Task: estimate the ωB97X-D3(BJ) result for the gas-phase reaction MoCp2 + cyclo[NHSiH2NHSiH2] → MoH(cyclo[NSiH2NHSiH2])Cp2 (second reactant: a molecular model of a silazane ring of two Si; surface modeled: silicon nitride).
Answer: r(H···N) in the product (cleaved bond) 2.39 Å, Mayer bond order (MBO) of the cleaved H–N bond in the product 0.00, length of the newly formed Mo–H bond in the product 1.66 Å, BO_Mayer(Mo–H) of the new bond in the product 0.82, length of the newly formed Mo–N bond in the product 2.08 Å and BO_Mayer(Mo–N) of the new bond in the product 0.72

Task: estimate the ωB97X-D3(BJ) result for the transition state of the gas-phase protolysis Ta((CH3)3CN)(N(CH3)2)3 + (CH3)3CNH2 → Ta((CH3)3CNH)((CH3)3CN)(N(CH3)2)2 + HN(CH3)2 (singlet path).
Answer: r_H–N (forming bond) 1.30 Å and Mayer bond order of the forming H-N bond 0.42